First-principles data

When the reaction Ru(dmbd)(CO)3 → Ru(CO)3* + dmbd* (Ru(dmbd)(CO)3 = tricarbonyl(2,3-dimethylbutadiene)ruthenium) at a full inhibitor layer of acetylacetone (enol) (bound by Hacac → C5H7O2* + ½ H2; 3.4 per nm²), less one molecule per cell, on TiN (100), bare (supercell area of 1.78 nm²) is calculated with rev-vdW-DF2//r²SCAN+rVV10 (remark: not checked against measurements; from a constrained structure, not a true saddle), the ΔE‡ relative to the separated reactants is 2.61 eV and the change in transition-state energy on inhibition, inhibited minus uninhibited, most favourable site on each surface is 3.11 eV.

We ran rev-vdW-DF2 on r²SCAN+rVV10 geometries on the reaction Hf-O + CH3OH → Hf-OCH3 + H-O of one molecule with one Hf-O bond in HfO2 (amorphous) (one representative scissile bond (2.17 Å), attacked Hf centre bound to 7 O, leaving-group O bound to 4 Hf at 101°, 106° and 130° to the scissile bond) (remark: barely checked against measurements; a learned potential made the glass; probably about 0.2 eV too low, to judge by coupled cluster on molecules; the search is unsure in glasses with a metal; the attacked bond doesn't fully break; a higher saddle may lie on the way) and found that its barrier height ΔE‡ relative to the infinitely separated molecule and glass is 3.53 eV.

We ran rev-vdW-DF2//r²SCAN+rVV10 on the reaction HfCp2Me2 → C12H15Hf* + H* (by C-H scission; HfCp2Me2 = bis(cyclopentadienyl)dimethylhafnium) at a full inhibitor layer of pyridine (bound by pyridine → pyridine*; 2.5 per nm²), less one molecule per cell, on bare Ru(0001) (1.57 nm² cell) (remark: not checked against measurements) and found that its ΔE‡ relative to the separated reactants is -0.85 eV, its energy barrier with respect to the adsorbed state is 0.48 eV, its change in transition-state energy on inhibition, inhibited minus uninhibited, most favourable site on each surface is 0.19 eV and its reaction energy to the adsorbed products, relative to the separated reactants is -1.73 eV.

We ran rev-vdW-DF2//r²SCAN+rVV10 on the reaction Mo(NtBu)2(NMe2)2 → Mo(NtBu)2(NMe2)* + NMe2* (Mo(NtBu)2(NMe2)2 = bis(tert-butylimido)bis(dimethylamido)molybdenum) at a full inhibitor layer of bis(dimethylamino)dimethylsilane (bound by SiMe2(NMe2)2 → SiC6H17N2* + ½ H2; 2.0 per nm²) on clean Mo(110) surface (supercell area of 1.54 nm²) (remark: not checked against measurements; a higher saddle may lie on the way; an unconfirmed saddle; the inhibitors move aside, over an unknown barrier) and found that its ΔE‡ relative to the separated reactants is 2.94 eV, its energy barrier with respect to the adsorbed state is 3.60 eV and its change in transition-state energy on inhibition, inhibited minus uninhibited, most favourable site on each surface is 6.96 eV.

When the reaction O-H* + Ru(EtCp)2 → O-Ru(EtCp)* + EtCpH (Ru(EtCp)2 = bis(ethylcyclopentadienyl)ruthenium) at a full inhibitor layer of ethanol (bound by EtOH + OH* → C2H5O* + H2O; 5.4 per nm²) on OH-terminated amorphous Al2O3 (7.2 OH nm⁻²) (supercell area of 1.11 nm²) is calculated with optB88-vdW//r²SCAN+rVV10 (remark: not checked against measurements; a higher saddle may lie on the way; from a constrained structure, not a true saddle; one patch of a glass that a learned potential made; the slab has a lower form), the ΔE‡ relative to the separated reactants is 3.39 eV, the energy barrier with respect to the adsorbed state is 4.39 eV and the change in transition-state energy on inhibition, inhibited minus uninhibited, most favourable site on each surface is 2.86 eV.

We ran optB88-vdW//r²SCAN+rVV10 on the reaction N-H* + Ru(EtCp)2 → N-Ru(EtCp)* + EtCpH (Ru(EtCp)2 = bis(ethylcyclopentadienyl)ruthenium) at a full inhibitor layer of dichlorodimethylsilane (bound by SiMe2Cl2 + H* → SiC2H6Cl* + HCl; 2.6 per nm²) on a-Si3N4 with 4.3 NH2/nm² and 4.3 NH/nm² (supercell area of 1.16 nm²) (remark: not checked against measurements; a higher saddle may lie on the way; an unconfirmed saddle; its edge-sharing tetrahedra may be unusually reactive; one patch of a glass that a learned potential made; the slab has a lower form) and found that its ΔE‡ relative to the separated reactants is 3.01 eV, its energy barrier with respect to the adsorbed state is 4.11 eV and its change in transition-state energy on inhibition, inhibited minus uninhibited, most favourable site on each surface is 1.72 eV.

We ran r²SCAN+rVV10 on the reaction [C2H3O2]* + MoO2Cl2 → Cl* + [C2H3O2]MoO2Cl at a full inhibitor layer of acetic acid (bound by AcOH + OH* → C2H3O2* + H2O; 3.4 per nm²) on OH-terminated amorphous SiO2 (4.1 OH nm⁻²) (supercell area of 1.45 nm²) (remark: not checked against measurements; a higher saddle may lie on the way; an unconfirmed saddle; one patch of a glass that a learned potential made; the slab has a lower form) and found that its ΔE‡ relative to the separated reactants is 0.71 eV and its energy barrier with respect to the adsorbed state is 1.52 eV.

We ran rev-vdW-DF2//r²SCAN+rVV10 on the reaction Ru(tmm)(CO)3 → Ru(tmm)(CO)2* + CO (Ru(tmm)(CO)3 = tricarbonyl(trimethylenemethane)ruthenium) at a full inhibitor layer of 3-hexyne (bound by hexyne + H* → C6H11*; 3.0 per nm²) on hydroxylated monoclinic ZrO2(-111), with 4.5 bridging OH per nm² (1.33 nm² cell) (remark: not checked against measurements; from a constrained structure, not a true saddle) and found that its ΔE‡ relative to the separated reactants is 4.02 eV, its energy barrier with respect to the adsorbed state is 4.39 eV and its change in transition-state energy on inhibition, inhibited minus uninhibited, most favourable site on each surface is 3.10 eV.

When the reaction Si-O + HF → Si-F + H-O of one molecule with one Si-O bond in amorphous MgSiO3 (at one 1.59 Å bond picked for a low transition state, with the attacked Si bonded to 4 O, and the leaving O to 1 Si and 2 Mg at angles of 90° and 135° to the bond) is calculated with r²SCAN+rVV10 (remark: barely checked against measurements; a learned potential made the glass; other bonds change too; probably about 0.2 eV too low, to judge by coupled cluster on molecules; the search is unsure in glasses with a metal; the highest of 2 saddles; the attacked bond doesn't fully break; counted from a lower form of the glass), the barrier height ΔE‡ relative to the infinitely separated molecule and glass is -0.32 eV.

We ran PBE0-D3(BJ) on r²SCAN+rVV10 geometries on the reaction Si-C + H2 → Si-H + H-C of one molecule with one Si-C bond in H-free amorphous silicon oxycarbide with 9 at.% C (Si42C10O64 model) (for cleavage of one typical Si–C bond of length 1.89 Å, Si center bound to 3 O and 1 C, departing C bound to 4 Si, angles at C of 107°, 114° and 117° to the bond) (remark: barely checked against measurements; the glass is a bond-switching model; other bonds change too; probably about 0.2 eV too low, to judge by coupled cluster on molecules) and found that its barrier height ΔE‡ relative to the infinitely separated molecule and glass is 3.10 eV and its E_act with respect to the molecule's most favorable state next to the bond is 3.26 eV.

When the reaction La-O + H2O → La-OH + H-O of one molecule with one La-O bond in LaAlO3 (amorphous) (for cleavage of one typical La–O bond of length 2.5 Å, La center bound to 8 O, departing O bound to 1 Al and 3 La, angles at O of 92°, 98° and 104° to the bond) is calculated with r²SCAN+rVV10 (remark: barely checked against measurements; a learned potential made the glass; other bonds change too; probably about 0.2 eV too low, to judge by coupled cluster on molecules; the search is unsure in glasses with a metal; the attacked bond doesn't fully break; a higher saddle may lie on the way), the barrier height ΔE‡ relative to the infinitely separated molecule and glass is 0.31 eV.

When the reaction Hf(NEtMe)4 → C12H31HfN4* + H* (by C-H scission; Hf(NEtMe)4 = tetrakis(ethylmethylamido)hafnium) at a full inhibitor layer of pyridine (bound by pyridine → C5H4N* + ½ H2; 4.7 per nm²) on clean W(110) surface (supercell area of 1.48 nm²) is calculated with r²SCAN+rVV10 (remark: not checked against measurements; an unconfirmed saddle; the inhibitors move aside, over an unknown barrier), the ΔE‡ relative to the separated reactants is 1.41 eV, the energy barrier with respect to the adsorbed state is 2.15 eV and the change in transition-state energy on inhibition, inhibited minus uninhibited, most favourable site on each surface is 4.82 eV.